hexagonal VTaLi$_2$S$_4$ [P-6m2] / r²SCAN / ⟨q$_{Bader}$⟩(Li) 0.89 e / ⟨q$_{Bader}$⟩(Ta) 1.60 e / ⟨q$_{Bader}$⟩(V) 1.45 e / ⟨q$_{Bader}$⟩(S) -1.21 e
monoclinic BaN$_3$Br [P2$_1$/m] / r²SCAN / electron effective mass 0.98 m_0
monoclinic Co$_2$Ag$_2$GeO$_6$ [C2/m] / r²SCAN+U / electron density-of-states effective mass 0.42 m_0 / CB effective density of states at 300 K 6.9e+18 cm⁻³ / energy separation to the next conduction band 1.10 eV / hole effective mass 2.3 m_0 / valence-band density-of-states effective mass 7.0 m_0 / hole effective density of states (Nv) at 300 K 4.6e+20 cm⁻³
hexagonal AlTi$_6$P$_2$ [P-62m] / r²SCAN (remark: metallic, and in good metals electrons carry most of the heat) / Pugh's ratio B/G 1.79 / longitudinal elastic wave velocity (v$_l$) 7.50 km/s / transverse speed of sound 4.25 km/s / Debye-averaged speed of sound 4.72 km/s / Θ$_D$ 564 K / glass limit of κ$_{lat}$ 1.4 W/m-K